Calculated properties

ωB97M-V/SMD//B3LYP-D4 gives the intermediate in the aqueous cleavage of the Si-Br bond of Si(SiH3)3-Br (a cluster model of silicon after a halogen's etch) by HF2⁻ (6 further explicit waters, etchant at 1 mol/L, associative path; at this point: adduct) a Si-Br Wiberg bond order (bond to the leaving group) of 0.27, a partial charge on the central Si from IAO population analysis of 0.42 e, a q_IAO(leaving Br) of -0.69 e and a Si-F Wiberg bond order (new bond) of 0.44.